DFT results

We ran DFT (r2SCAN) on monoclinic KBS4O12Cl4 (Cc) and found that its electrons per atom (filled shells, K 3p) is 6.0, its band centre from the valence band top (filled shells, K 3p) is -10.22 eV, its electrons per atom (filled shells, B 2p) is 1.1, its band centre from the valence band top (filled shells, B 2p) is -7.66 eV, its electrons per atom (filled shells, S 3p) is 1.4 and its band centre from the valence band top (filled shells, S 3p) is -5.95 eV. When orthorhombic La2Ag2In (Cmmm) is calculated with DFT (r2SCAN), the permittivity at 633 nm (ε1) is -4.9 and the permittivity at 633 nm (ε2) is 18.